Calculated properties

formula & space group & case & method & remark & result & measured \\
\hline
Ge$_{3}$S$_{2}$Te$_{4}$ & P3m1 & P = 1 GPa & DFT (LDA) & - & calculated band gap 0.00 eV & - \\
N$_{5}$Ta$_{2}$W$_{3}$ & Amm2 & P = 10 GPa & SCAN & - & calculated band gap 0.00 eV & - \\
AsO$_{16}$P$_{3}$Sc$_{2}$V$_{2}$ & Cm & AFM, alternating (001) planes & DFT-r2SCAN & - & total magnetic moment per atom 0.00 μ_B/atom & - \\
Cd$_{6}$SSe$_{2}$Te$_{3}$ & Pm & - & DFT (LDA) & - & calculated E$_{g}$^dir 0.265 eV & - \\
FeSi$_{2}$ & Cmce & - & AM05 & - & calculated E$_{g}$^dir 0.768 eV & smallest direct gap 0.87 eV (β, 77 K, optical measurements) \\
RaCrS2 & P4/nmm & spins ferromagnetic & SCAN & - & total magnetic moment per atom 1.00 μ_B/atom & - \\
Ba$_{2}$CaNbO$_{6}$ & C2/m & - & DFT-PBEsol & - & electronic density of states near the Fermi level (within about 0.2 eV) 0.953 states/eV per atom & - \\
ZnGeIn2O5 & P3m1 & - & r2SCAN+rVV10 & - & V/N 12.5 Å³ per atom & - \\
Br$_{12}$CrCs$_{4}$Ge & R$\bar{3}$m & uniaxial [0001] strain of -3% & CHGNet 0.3.0 (machine-learned potential) & - & E$_{strained}$ − E$_{unstrained}$ 1.273 meV atom⁻¹; uniaxial tensile stress (negative in compression) -0.374 GPa & - \\
MnO$_{4}$Rb$_{3}$ & I$\bar{4}$2m & P = 2 GPa & DFT-r2SCAN & - & V/N 19.7 Å³ per atom & - \\
Ba2Pt2Pd2As3 & I-4m2 & - & DFT-HSE06 & - & calculated band gap 0.00 eV & - \\
Hf$_{5}$Sb$_{4}$ & I4/m & - & DFT-HSE06 & - & calculated band gap 0.00 eV & - \\
Ru$_{3}$Si$_{3}$WZr$_{2}$ & Amm2 & - & MACE-MPA-0 (machine-learned potential) & - & G$_{H}$ 85.88 GPa; Hill-averaged Young's modulus 228.8 GPa; Poisson's ratio (Voigt–Reuss–Hill average) 0.332; longitudinal sound speed in the polycrystalline material 6.123 km s⁻¹; isotropic aggregate V$_{S}$ 3.071 km s⁻¹; Θ$_{D}$ (elastic) 413.3 K & - \\
AuTa$_{4}$ & Fmmm & biaxial ε$_{∥}$ = +0.8%, (001) plane & MS-B86bl & - & electronic density of states near the Fermi level (within about 0.2 eV) 0.937 states/eV per atom & - \\
BaMnP$_{2}$V & F222 & - & DFT-r2SCAN & not the ground state; doubtful: the cell isn't fully relaxed & electronic density of states near the Fermi level (within about 0.4 eV) 0.359 states/eV per atom; spin polarisation in the vicinity of the Fermi level -63.42 %; max. atomic spin moment m$_{s}$ 3.650 μB; ΔE vs. I$\bar{4}$m2 order 30.22 meV atom⁻¹ & - \\
ordered MgS$_{0.25}$Se$_{0.5}$Te$_{0.25}$ & Ama2 & - & DFT-r2SCAN & - & electron effective mass m* 0.25 mₑ & - \\
Au$_{2}$GeLaZn & P4/nmm & - & MACE-MPA-0 (machine-learned potential) & - & elastic stiffness c44 25.96 GPa; Poisson's ratio (Voigt–Reuss–Hill average) 0.383; longitudinal sound speed in the polycrystalline material 3.317 km s⁻¹; isotropic aggregate V$_{S}$ 1.446 km s⁻¹; Θ$_{D}$ (elastic) 175.1 K & - \\
CdMgSi$_{2}$Sr & P4$_{2}$/mmc & - & DFT-PBEsol & - & electronic density of states near the Fermi level (within about 0.2 eV) 0.350 states/eV per atom; G$_{H}$ 32.18 GPa; Hill-averaged Young's modulus 81.50 GPa; elastic stiffness c11 109.6 GPa; elastic stiffness c12 21.36 GPa; elastic stiffness c13 39.45 GPa & - \\
NiAu2CuSn2 & Immm & - & PET-OMat-S (machine-learned potential) & - & V/N 18.2 Å³ per atom & - \\
Hf3VNi4 & P4/mmm & - & DFT-HSE06 & - & calculated band gap 0.00 eV & - \\
UFeS3 & Cmcm & - & DFT-PBEsol & - & total magnetic moment per atom 0.40 μ_B/atom & - \\
Al$_{2}$Co$_{5}$V & R$\bar{3}$m & - & PBEsol+DMFT & - & largest screened d-shell local moment in the paramagnetic phase 1.437 μB; maximum instantaneous local moment of a d shell 1.797 μB; quasiparticle mass enhancement factor m*/m$_{b}$ 3.570 & - \\
ordered KAl$_{0.5}$In$_{0.5}$Sb & Cm & - & LAK & - & E$_{form}$ -0.44 eV/atom & - \\
ordered ScSb$_{0.5}$As$_{0.5}$ & R$\bar{3}$m & - & DFT-r2SCAN & - & electronic density of states near the Fermi level (within about 0.2 eV) 0.151 states/eV per atom; average Fermi velocity 6.640 10⁵ m/s; G$_{H}$ 48.49 GPa; Hill-averaged Young's modulus 121.0 GPa; elastic stiffness c11 137.7 GPa; elastic stiffness c12 43.07 GPa & - \\